{"formula": "bare monoclinic-phase HfO2 (001) substrate", "case": "F atom (bonded to C; F-C 1.30 Å; one of 2 alike) of intact adsorbed hexafluorobutadiene, surface concentration Γ = 0.95 nm⁻²", "xc": "r²SCAN on r²SCAN+rVV10 geometries", "remark": "the surface is metastable, as it has a lower form; at best metastable, as a reacted form is lower; a bond of the surface opens", "atoms-in-molecules (AIM) charge on F in the ground state [e]": -0.64, "F Bader charge (core-hole state, incl. hole charge) [e]": 0.08, "increase in the adsorbate's Bader electron population with the core hole (an overestimate of the charge transfer)": 0.17}
{"formula": "α-GaN", "case": "Zn-on-Ga substitution neighboring an interstitial F atom, charge 0, atom: F with 1 N at 1.53 Å and 1 Zn at 1.94 Å, part of the defect", "xc": "DFT-r2SCAN", "QTAIM atomic charge of F in the ground state [e]": -0.52}